Relaxed structures from a DFT study of Y on Al's site at the threading mixed (a+c) dislocation in AlN (P63mc)

They can include metastable forms and reference structures, such as a clean host or a free molecule. Learned potentials proposed many of the starting structures, and made any amorphous part.

The defect in the dipole's cell (Al335N336Y, charge +2, net moment 2 μB), relaxed in r2SCAN:
672
Lattice="18.421 -18.8895 1.8583 18.7425 18.8895 -2.6399 0 0 9.9566" pbc="T T T"
N 21.32 8.987 -1.516
N 22.905 11.659 -1.527
N 16.717 11.75 -1.467
Al 27.5 7.226 -1.374
N 19.84 11.703 -1.416
N 21.572 14.378 -1.264
N 15.326 14.516 -1.312
Al 25.946 9.847 -1.237
Al 13.504 9.941 -1.154
N 18.487 14.426 -1.227
Al 24.437 7.211 -1.059
Al 26.07 4.586 -1.016
Al 15.113 7.204 -1.003
Al 22.879 9.873 -0.982
Al 24.469 12.515 -0.987
N 20.39 17.102 -0.968
N 17.304 17.168 -0.959
Al 18.26 7.218 -0.884
Al 21.367 7.206 -0.902
Al 16.659 9.924 -0.94
Al 19.79 9.897 -0.884
Al 15.152 12.658 -0.92
Al 27.871 2.023 -0.759
Al 16.832 4.518 -0.804
Al 19.954 4.523 -0.77
Al 23.033 4.525 -0.834
Al 18.309 12.602 -0.783
Al 21.414 12.569 -0.806
Al 31.374 1.282 -0.746
Al 24.826 1.855 -0.669
Al 34.503 1.007 -0.644
Al 18.671 1.823 -0.586
Al 21.754 1.824 -0.605
Al 16.97 15.341 -0.585
Al 20.084 15.287 -0.563
Al 26.651 -0.809 -0.406
N 31.884 4.658 -0.278
Al 18.906 18.014 -0.268
Al 9.435 0.454 -0.09
Al 33.441 3.718 -0.096
Al 6.546 0.781 0.047
N 7.096 4.415 -0.024
N 30.478 -4.224 0.132
Al 3.494 0.871 0.061
Al 13.183 -3.683 0.226
Al 28.64 -3.472 0.196
N 8.836 7.094 0.294
Al 5.429 3.543 0.382
N 29.083 4.551 0.434
N 10.404 9.904 0.444
N 10.383 4.269 0.473
N 27.47 7.223 0.505
Al 30.388 -6.12 0.569
Al 8.624 3.453 0.596
N 11.968 7.116 0.647
N 25.919 9.88 0.646
Al 11.778 -6.384 0.73
N 8.736 -4.683 0.698
Al 30.673 3.608 0.723
Al 7.193 6.212 0.692
N 7.189 -7.281 0.833
N 24.429 7.212 0.828
N 13.528 9.94 0.762
N 32.634 -1.565 0.928
N 26.074 4.556 0.863
Al 29.052 6.363 0.924
N 15.128 7.192 0.909
N 22.862 9.89 0.909
N 24.43 12.556 0.898
Al 10.266 -9.031 1.005
Al 10.298 -3.897 1.043
N 13.672 4.409 0.952
Al 10.366 6.131 1.036
N 18.271 7.213 1.02
N 21.37 7.205 0.993
N 16.669 9.932 0.969
N 19.786 9.908 1.015
N 15.165 12.681 0.989
Al 32.174 -3.44 1.082
N 31.289 1.636 1.145
N 27.906 1.939 1.127
N 16.851 4.497 1.103
N 19.972 4.511 1.13
N 23.047 4.514 1.058
Al 27.488 8.992 1.068
N 18.297 12.624 1.12
N 21.387 12.598 1.09
N 5.841 -4.578 1.207
N 24.85 1.831 1.228
Al 11.939 8.974 1.19
Al 8.76 -6.434 1.262
N 29.556 -0.551 1.323
N 34.463 1.053 1.263
N 12.482 1.608 1.302
N 15.594 1.764 1.301
N 18.69 1.805 1.316
N 21.777 1.809 1.294
Al 25.993 6.345 1.338
N 20.038 15.323 1.334
N 16.929 15.369 1.314
Al 27.63 3.729 1.431
Al 13.557 6.26 1.41
Al 24.419 8.988 1.393
Al 13.531 11.772 1.359
N 7.787 -1.992 1.515
N 20.508 -0.902 1.521
N 23.588 -0.893 1.505
N 26.649 -0.833 1.489
Al 12.151 3.446 1.521
Al 15.081 9.022 1.459
N 4.724 -1.839 1.614
N 11.301 -1.337 1.619
N 14.335 -0.996 1.613
N 17.422 -0.915 1.556
Al 34.267 -0.791 1.615
Al 16.716 6.317 1.594
Al 19.84 6.316 1.638
Al 22.931 6.312 1.556
Al 18.225 9.017 1.587
Al 21.338 8.992 1.565
Al 16.7 11.731 1.608
Al 22.922 11.651 1.563
N 18.856 18.054 1.629
N 22.324 -14.385 1.704
N 19.212 -14.333 1.722
N 19.231 -3.609 1.742
N 22.323 -3.613 1.718
Al 15.318 3.587 1.707
Al 24.611 3.64 1.652
Al 19.838 11.688 1.663
Al 15.272 14.471 1.689
Al 7.408 -3.777 1.786
N 25.443 -3.592 1.768
Al 31.296 -0.576 1.756
N 9.405 0.485 1.768
Al 18.447 3.618 1.771
Al 21.544 3.618 1.753
N 33.379 3.81 1.788
Al 18.461 14.395 1.829
Al 21.559 14.355 1.815
Al 18.845 -17.973 1.946
N 16.164 -14.262 1.881
N 20.932 -11.683 1.865
N 24.077 -11.736 1.921
N 22.545 -9.019 1.924
N 20.932 -6.314 1.864
N 24.055 -6.322 1.899
N 16.168 -3.63 1.855
N 6.555 0.815 1.936
Al 23.35 0.922 1.933
Al 26.429 0.993 1.876
Al 29.484 1.281 1.881
N 17.837 -11.64 1.97
N 19.428 -8.989 1.952
N 25.689 -9.032 2.044
N 17.838 -6.306 1.954
Al 4.402 -3.648 2
Al 14.12 0.836 1.989
N 3.508 0.896 1.959
Al 17.188 0.902 1.98
Al 20.268 0.912 1.967
Al 33.022 2.032 2.02
N 16.342 -8.979 2.131
N 27.204 -6.273 2.069
N 13.155 -3.759 2.091
N 28.596 -3.466 2.053
Al 17.286 17.123 2.111
Al 20.364 17.073 2.105
Al 20.735 -15.292 2.209
N 14.779 -6.342 2.185
Al 19.003 -1.798 2.197
Al 22.082 -1.797 2.17
Al 25.166 -1.767 2.175
Al 28.243 -1.626 2.195
Al 11.167 0.528 2.152
Al 17.676 -15.248 2.291
N 14.766 -11.61 2.253
Al 15.937 -1.821 2.271
Al 9.46 -1.466 2.316
Al 6.331 -1.015 2.278
Al 3.239 -0.923 2.339
N 5.45 3.571 2.288
Al 19.377 -12.575 2.446
Al 22.473 -12.613 2.417
Al 17.736 -4.504 2.444
Al 20.799 -4.505 2.364
Al 23.903 -4.5 2.378
Al 12.898 -1.971 2.375
Al 20.982 -9.899 2.504
Al 24.1 -9.929 2.546
N 13.268 -8.975 2.462
Al 19.402 -7.197 2.517
Al 22.497 -7.211 2.483
N 30.406 -6.166 2.487
Al 27.043 -4.437 2.522
N 8.632 3.439 2.481
N 30.372 3.885 2.497
Al 16.325 -12.526 2.642
Al 17.904 -9.874 2.616
Al 25.634 -7.202 2.584
N 11.724 -6.335 2.607
Al 14.725 -4.553 2.644
Al 8.176 1.604 2.63
N 7.218 6.222 2.6
N 11.732 -11.608 2.693
Al 27.241 -9.951 2.738
Al 16.348 -7.202 2.691
Al 5.103 1.746 2.65
Al 2.024 1.805 2.657
Al 28.783 -7.14 2.846
N 10.181 -3.642 2.804
Al 32.001 4.705 2.809
N 28.961 6.379 2.805
Al 14.845 -9.854 2.885
N 10.215 -8.997 2.884
Al 13.3 -12.496 3.046
Al 13.305 -7.21 3.023
N 32.15 -3.428 3.008
Al 7.093 4.38 3.038
N 10.419 6.122 2.958
N 27.433 8.99 2.951
N 8.715 -6.341 3.142
Al 11.735 -4.551 3.129
Al 30.411 -4.339 3.102
N 11.973 8.96 3.109
N 25.938 6.321 3.225
Al 11.796 -9.861 3.288
N 27.523 3.688 3.293
N 13.585 6.241 3.321
N 24.388 8.983 3.282
N 13.561 11.791 3.266
N 12.141 3.441 3.418
Al 8.8 7.082 3.355
N 15.101 9.02 3.369
Al 10.282 -7.254 3.484
N 34.223 -0.764 3.498
N 24.548 3.604 3.544
Al 29.036 4.677 3.535
N 16.713 6.302 3.5
N 19.818 6.301 3.538
N 22.895 6.292 3.45
N 18.226 9.018 3.491
N 21.324 8.99 3.461
Al 10.36 9.885 3.511
N 22.916 11.664 3.453
N 16.716 11.754 3.518
N 31.285 -0.512 3.604
N 15.297 3.562 3.614
Al 10.425 4.301 3.557
Al 27.485 7.254 3.606
N 19.847 11.7 3.562
N 15.401 14.528 3.622
N 7.341 -3.696 3.671
N 18.414 3.593 3.674
N 21.499 3.588 3.652
Al 11.951 7.127 3.707
Al 25.952 9.877 3.732
N 18.522 14.419 3.734
N 21.589 14.378 3.709
N 18.843 -17.944 3.847
Al 8.929 -4.608 3.826
N 23.309 0.888 3.834
N 26.41 0.972 3.775
N 29.534 1.362 3.773
Al 13.504 9.942 3.827
Al 7.242 -7.256 3.924
N 4.351 -3.604 3.891
N 14.091 0.802 3.885
N 17.15 0.868 3.879
N 20.226 0.879 3.867
N 33.002 2.046 3.892
Al 24.436 7.221 3.917
Al 32.622 -1.663 3.956
N 11.15 0.554 4.031
Al 13.656 4.455 4.013
Al 26.052 4.589 3.963
Al 15.114 7.205 3.974
Al 16.658 9.925 4.039
Al 22.883 9.878 3.995
Al 24.481 12.528 3.99
N 20.397 17.102 4.007
N 17.318 17.171 4.022
N 20.745 -15.27 4.111
N 18.956 -1.831 4.097
N 22.037 -1.828 4.071
N 25.128 -1.793 4.076
N 28.209 -1.634 4.069
Al 23.027 4.53 4.144
Al 18.259 7.219 4.094
Al 21.368 7.208 4.075
Al 19.792 9.897 4.094
Al 15.146 12.667 4.054
N 17.662 -15.221 4.186
N 15.887 -1.859 4.17
N 9.395 -1.356 4.209
N 6.276 -0.968 4.179
N 3.186 -0.879 4.239
Al 27.869 2.047 4.216
Al 16.832 4.519 4.174
Al 19.952 4.525 4.208
Al 18.317 12.6 4.192
Al 21.42 12.57 4.169
N 19.371 -12.56 4.342
N 22.482 -12.595 4.319
Al 5.851 -4.608 4.297
N 17.686 -4.532 4.337
N 20.758 -4.529 4.263
N 23.866 -4.522 4.282
N 12.87 -2.02 4.255
Al 34.483 0.986 4.316
Al 31.396 1.244 4.311
Al 24.819 1.864 4.306
N 20.972 -9.895 4.403
N 19.371 -7.208 4.412
N 22.481 -7.221 4.385
N 26.993 -4.47 4.407
Al 12.502 1.686 4.369
Al 15.583 1.797 4.373
Al 18.669 1.825 4.392
Al 21.75 1.827 4.372
Al 17.064 15.342 4.407
Al 20.108 15.285 4.413
N 16.302 -12.504 4.528
N 17.878 -9.869 4.508
N 24.106 -9.928 4.452
N 25.631 -7.219 4.496
N 14.66 -4.589 4.529
Al 29.551 -0.483 4.451
N 8.128 1.664 4.523
Al 17.365 -17.029 4.571
N 16.3 -7.213 4.579
Al 7.726 -2.038 4.603
Al 11.26 -1.223 4.639
Al 17.407 -0.888 4.635
Al 20.482 -0.883 4.599
Al 23.553 -0.873 4.584
Al 26.604 -0.777 4.574
N 1.978 1.845 4.555
N 5.063 1.79 4.55
N 27.26 -9.973 4.653
Al 4.689 -1.869 4.69
Al 14.324 -0.945 4.691
N 31.861 4.652 4.668
Al 18.924 18.02 4.71
Al 19.247 -14.367 4.805
Al 22.342 -14.413 4.778
N 14.804 -9.846 4.771
N 28.783 -7.185 4.755
Al 19.216 -3.591 4.822
Al 22.29 -3.597 4.794
Al 25.382 -3.566 4.848
N 13.257 -12.447 4.924
Al 20.947 -11.696 4.944
N 13.234 -7.225 4.905
Al 20.922 -6.302 4.942
Al 16.172 -3.604 4.939
Al 9.435 0.474 4.856
Al 33.419 3.701 4.876
Al 16.223 -14.296 4.98
Al 24.07 -11.747 4.99
Al 19.441 -8.986 5.034
Al 22.538 -9.016 4.999
Al 17.847 -6.292 5.038
Al 24.028 -6.307 4.971
N 11.62 -4.597 4.995
N 30.162 -4.378 4.954
Al 28.487 -3.45 4.974
Al 6.542 0.781 5.023
Al 3.488 0.869 5.038
N 7.09 4.417 4.953
Al 17.877 -11.653 5.057
Al 25.665 -9.033 5.111
Al 27.159 -6.256 5.138
N 11.74 -9.863 5.168
Al 16.378 -8.971 5.221
Al 13.201 -3.683 5.204
Al 14.841 -11.604 5.347
Al 14.804 -6.322 5.28
N 8.831 7.088 5.273
N 10.211 -7.262 5.359
Al 5.426 3.543 5.358
N 29.005 4.638 5.375
N 10.388 9.88 5.428
Al 30.311 -6.211 5.474
N 10.382 4.262 5.452
N 27.452 7.242 5.487
Al 13.316 -8.975 5.554
Al 8.615 3.453 5.567
N 11.968 7.109 5.624
N 25.906 9.875 5.62
Al 11.766 -6.346 5.697
N 8.845 -4.552 5.735
Al 7.189 6.211 5.671
N 13.536 9.926 5.744
Al 11.788 -11.599 5.796
N 7.21 -7.241 5.803
Al 30.575 3.845 5.757
N 26.06 4.562 5.846
N 24.419 7.213 5.804
N 32.68 -1.467 5.866
N 13.67 4.4 5.932
Al 29.031 6.404 5.918
N 15.129 7.186 5.888
N 16.668 9.931 5.946
N 22.858 9.89 5.887
N 24.426 12.559 5.88
Al 10.26 -9.006 5.981
Al 10.415 -3.557 6.003
N 23.04 4.516 6.037
Al 10.364 6.128 6.013
N 18.269 7.212 5.998
N 21.367 7.205 5.971
N 19.785 9.907 5.994
N 15.158 12.701 5.967
N 27.92 1.972 6.102
N 16.849 4.492 6.082
N 19.969 4.51 6.109
Al 27.476 8.999 6.051
N 18.299 12.626 6.096
N 21.385 12.599 6.066
Al 8.784 -6.368 6.222
N 5.862 -4.568 6.177
N 34.503 1.078 6.223
N 31.404 1.42 6.198
N 24.844 1.844 6.204
Al 11.94 8.967 6.166
Al 32.65 -3.227 6.267
N 29.552 -0.526 6.321
N 12.487 1.59 6.284
N 15.589 1.755 6.279
N 18.687 1.803 6.294
N 21.773 1.81 6.273
Al 25.982 6.351 6.317
Al 13.515 11.762 6.336
N 20.053 15.325 6.313
N 16.996 15.371 6.305
Al 27.629 3.764 6.416
Al 13.557 6.255 6.389
Al 15.083 9.015 6.438
Al 24.411 8.984 6.372
N 17.318 -16.993 6.463
N 7.768 -1.941 6.489
N 11.164 -1.574 6.522
N 17.407 -0.918 6.536
N 20.497 -0.902 6.5
N 23.569 -0.888 6.483
N 26.597 -0.78 6.461
Al 12.146 3.443 6.498
Al 22.926 6.312 6.536
Al 21.334 8.992 6.544
Al 22.915 11.65 6.541
N 4.722 -1.836 6.591
N 14.29 -1.01 6.601
Al 34.316 -0.736 6.599
Al 24.602 3.646 6.633
Al 16.715 6.313 6.573
Al 19.837 6.316 6.616
Al 18.224 9.016 6.565
Al 16.698 11.73 6.578
Al 19.837 11.685 6.641
N 18.88 18.062 6.606
N 22.32 -14.387 6.682
N 19.204 -14.338 6.699
N 19.22 -3.609 6.722
N 22.302 -3.612 6.697
Al 31.319 -0.475 6.727
N 9.425 0.524 6.732
Al 15.317 3.581 6.686
Al 18.446 3.617 6.75
Al 21.54 3.618 6.732
N 33.39 3.8 6.747
N 20.929 -11.686 6.843
N 20.927 -6.315 6.843
Al 7.409 -3.725 6.755
N 16.155 -3.634 6.833
N 25.378 -3.579 6.752
N 28.348 -3.346 6.799
Al 18.495 14.389 6.829
Al 21.562 14.353 6.798
Al 15.37 14.469 6.751
Al 18.834 -17.976 6.92
N 16.15 -14.271 6.861
N 24.076 -11.735 6.9
N 17.835 -11.645 6.947
N 19.427 -8.991 6.93
N 22.542 -9.02 6.902
N 17.836 -6.307 6.933
N 24.046 -6.32 6.878
N 6.561 0.823 6.918
N 3.513 0.897 6.937
Al 20.266 0.911 6.946
Al 23.348 0.926 6.911
Al 26.431 1.027 6.856
Al 29.538 1.371 6.882
N 25.688 -9.031 7.023
Al 4.415 -3.647 6.977
Al 14.122 0.83 6.979
Al 17.187 0.901 6.96
Al 33.048 2.024 7.006
N 16.343 -8.984 7.11
N 27.196 -6.25 7.054
N 13.136 -3.789 7.084
Al 22.071 -1.796 7.15
Al 28.186 -1.571 7.112
Al 11.171 0.558 7.131
Al 17.319 17.133 7.097
Al 20.378 17.074 7.088
Al 20.73 -15.294 7.186
N 14.769 -11.619 7.232
N 14.779 -6.35 7.165
Al 18.995 -1.799 7.177
Al 25.147 -1.752 7.153
Al 17.666 -15.256 7.269
Al 20.787 -4.506 7.344
Al 15.922 -1.827 7.25
Al 9.356 -1.307 7.276
Al 6.307 -1 7.269
Al 3.24 -0.921 7.318
N 5.452 3.577 7.266
Al 19.376 -12.578 7.424
Al 22.471 -12.613 7.395
N 13.276 -8.994 7.437
N 30.389 -6.302 7.387
Al 17.728 -4.505 7.423
Al 23.876 -4.5 7.362
Al 12.86 -2.005 7.36
Al 20.98 -9.901 7.482
Al 24.098 -9.928 7.523
Al 19.4 -7.199 7.495
Al 22.494 -7.213 7.46
Al 26.994 -4.39 7.47
N 8.629 3.448 7.456
N 30.449 3.686 7.53
Al 16.326 -12.535 7.622
Al 17.904 -9.878 7.595
Al 25.632 -7.196 7.559
N 11.727 -6.407 7.577
Al 14.723 -4.564 7.632
Al 8.174 1.627 7.616
Al 2.031 1.808 7.635
Al 5.105 1.754 7.629
N 7.22 6.23 7.58
N 11.732 -11.608 7.673
Al 27.232 -9.961 7.722
Al 16.35 -7.208 7.67
Al 28.779 -7.169 7.823
Y 30.271 -4.123 7.78
N 10.109 -3.844 7.777
Al 31.984 4.612 7.816
N 28.978 6.341 7.8
Al 14.85 -9.865 7.866
N 10.211 -9.013 7.862
N 10.419 6.126 7.936
N 27.436 8.971 7.935
Al 13.301 -12.494 8.031
Al 13.317 -7.239 7.998
Al 7.093 4.388 8.018
N 8.692 -6.388 8.1
Al 11.742 -4.665 8.088
N 32.434 -3.269 8.056
N 11.977 8.962 8.083
N 25.939 6.315 8.202
Al 11.799 -9.863 8.265
N 27.562 3.694 8.297
N 13.583 6.239 8.299
Al 8.806 7.092 8.335
N 15.102 9.018 8.349
N 24.381 8.97 8.262
N 13.56 11.792 8.261
N 12.135 3.434 8.393
N 22.895 6.287 8.431
Al 10.268 -7.277 8.462
N 34.279 -0.715 8.487
N 24.56 3.6 8.525
Al 10.425 4.308 8.537
Al 29.153 4.604 8.488
N 16.713 6.301 8.478
N 19.818 6.299 8.516
N 18.225 9.016 8.469
Al 10.382 9.912 8.489
N 7.292 -3.676 8.614
N 31.321 -0.513 8.598
N 15.296 3.559 8.592
N 21.503 3.586 8.632
N 18.415 3.591 8.653
Al 11.951 7.131 8.685
N 18.854 -17.939 8.823
Al 8.788 -4.692 8.817
N 20.228 0.877 8.846
N 23.314 0.886 8.813
N 26.414 0.959 8.759
N 29.5 1.3 8.759
Al 7.221 -7.277 8.907
N 4.343 -3.6 8.87
N 14.093 0.798 8.869
N 17.151 0.866 8.858
N 33.03 2.056 8.883
N 28.268 -1.701 9.038
Al 32.706 -1.593 8.987
N 11.159 0.523 8.986
Al 13.653 4.452 8.992
N 20.749 -15.267 9.088
N 15.887 -1.863 9.144
N 18.96 -1.832 9.075
N 22.05 -1.829 9.051
N 25.154 -1.795 9.059
N 17.672 -15.215 9.163
N 20.77 -4.527 9.244
N 12.856 -2.029 9.231
N 9.417 -1.4 9.169
N 6.287 -0.967 9.169
N 3.196 -0.876 9.217
N 19.373 -12.557 9.32
N 22.484 -12.591 9.297
Al 5.835 -4.604 9.28
N 17.686 -4.533 9.316
N 23.904 -4.518 9.27
N 20.974 -9.892 9.381
N 24.111 -9.921 9.431
N 19.374 -7.206 9.391
N 22.489 -7.217 9.364
N 27.135 -4.436 9.415
Al 29.579 -0.505 9.392
Al 12.499 1.676 9.357
Al 15.585 1.797 9.356
N 16.305 -12.507 9.506
N 17.879 -9.87 9.486
N 25.651 -7.204 9.473
N 14.652 -4.591 9.511
N 8.14 1.651 9.499
N 1.986 1.848 9.534
N 5.069 1.792 9.528
Al 17.382 -17.019 9.55
N 27.27 -9.956 9.638
N 16.3 -7.218 9.558
Al 7.728 -2.062 9.59
Al 17.409 -0.891 9.612
Al 20.488 -0.885 9.578
Al 23.57 -0.875 9.563
Al 4.694 -1.87 9.673
Al 11.278 -1.224 9.699
Al 14.326 -0.952 9.669
Al 19.252 -14.363 9.783
Al 22.344 -14.409 9.757
N 14.804 -9.864 9.751
N 28.841 -7.127 9.75
Al 19.22 -3.593 9.801
Al 22.308 -3.597 9.773
Al 25.439 -3.562 9.825
N 13.257 -12.507 9.908
Al 20.948 -11.693 9.922
N 13.243 -7.242 9.883
Al 20.926 -6.302 9.921
N 11.621 -4.636 9.95
Al 16.17 -3.606 9.92
Al 16.222 -14.3 9.951
Al 17.876 -11.653 10.035
Al 24.072 -11.741 9.97
Al 19.442 -8.986 10.013
Al 22.541 -9.013 9.978
Al 17.847 -6.294 10.017
Al 24.04 -6.306 9.951
N 11.748 -9.886 10.147
Al 25.671 -9.025 10.091
Al 27.19 -6.253 10.118
Al 16.375 -8.978 10.199
Al 14.832 -11.628 10.326
N 10.214 -7.287 10.341
Al 14.805 -6.325 10.26
Al 13.319 -8.99 10.537
Al 11.801 -11.627 10.774
N 17.335 -16.981 11.45
